Simulation summary

trigonal PtSeTe (P3m1, trigonal), (112̄0)-oriented surface, 7.8 Å film / LDA / work function 5.21 eV
HfSi (P63/mmc), (11-20) surface, 3.7 Å film / PBE / work function 4.78 eV
rhombohedral InGaO₃ (R3̄, rhombohedral), (0001)-oriented surface, 19.1 Å film / r²SCAN / ionization energy 6.26 eV
orthorhombic ordered In₀.₇₅Al₀.₂₅As (Pmm2, orthorhombic), neutral As-site vacancy (next to 1 Al and 3 In), 32-atom cell, from the pure elements / LDA (remark: doubtful: it includes the strain energy of another functional's geometry) / formation energy 3.16 eV
zincblende silver(I) iodide / PET-OMat-S (machine-learned potential) / bulk modulus 26 GPa; vs lab value: bulk modulus 24.3 GPa (zincblende)
trigonal GeBi₂Sb₂Te₇ (P3m1, trigonal) / rVV10 / lattice constant a 4.418 Å / lattice constant c 24.09 Å
Ge2Se3S (Cm) / PBE+D3(BJ) / volume 27.5 Å³ per atom
trigonal Ca₂NH (calcium nitride hydride) (P3̄m1, trigonal), (101̄0)-oriented surface, 6.0 Å film / vdW-DF-C09 / surface energy 0.72 J/m²
orthorhombic ordered Ba₀.₂Sr₀.₈O (Immm, orthorhombic), (010)-oriented surface, 10.4 Å film / PBEsol / mean distance to the nearest neighbour 2.496 Å / distance between the film's outermost nuclei 8.165 Å / shortest distance between two atoms 2.435 Å
SnCu, slab cut parallel to the (101̄0) plane, about 7 Å thick, with Bi for the outermost Sn / PBEsol / work function 4.48 eV
tetragonal ZnSn₃O₄ (I4mm, tetragonal), free-standing 2D crystal, 3 layers / PBE+D3(BJ)+U (remark: doubtful) / electron affinity 3.77 eV
α-tin(II) sulfide, (010)-oriented surface, 4.0 Å film / HSE06@PBE / calculated band gap 1.81 eV; vs lab value: bulk SnS (herzenbergite, Pnma): band gap 1.1 eV (indirect)